Simulation summary

RPBE//rev-vdW-DF2 predicts that the reaction CH3CH(CH3)CH2C(CH3)CH3* → CH3CH(CH3)CHC(CH3)CH3* + H* on Ru(0001) (remark: not checked against measurements) has a reaction energy at infinite separation of the adsorbed species of -0.40 eV. r2SCAN+rVV10//rev-vdW-DF2 predicts that the reaction Ta(N(CH3)2)4* → Ta(N(CH3)2)3* + N(CH3)2* on N-terminated ε-TaN(10-11) (remark: this method puts whole depositions too far uphill) has a reaction energy at infinite separation of the adsorbed species of -1.59 eV.